Calculated properties

Compound	Symmetry	Functional	Remark	Computed band-gap energy [eV]
GeO$_6$PtSr	P$\bar{3}$1c	r2SCAN	-	0.20
BiTe$_6$Tl$_3$Tm$_2$	C2/m	r²SCAN+rVV10	4f levels left out	0.56
Cu10Sn3	P63/m	r2SCAN	-	0.00
CsNpSe$_3$Tl	P2$_1$/m	HSE06	-	1.71
Cr$_2$F$_2$Li$_3$O$_8$P$_2$	P$\bar{1}$	HSE06	-	2.66
PdRh$_2$Sn	P4/mmm	HSE06	-	0.00
Ce$_2$Na$_3$S$_6$Sc	C2/m	HSE06	-	2.75
CrCs$_2$F$_5$ORb	Fmm2	HSE06	-	2.48
Ca$_2$RhRu$_3$Si$_4$	P$\bar{4}$m2	r2SCAN	-	0.00
Br$_4$Cl$_2$Cs$_2$Hf	C2/m	HSE06	-	4.51
C$_7$H$_6$ClNO$_3$S	P2$_1$/c	r²SCAN+rVV10	-	1.94
RhSnTe	P2$_1$/c	r2SCAN	-	0.24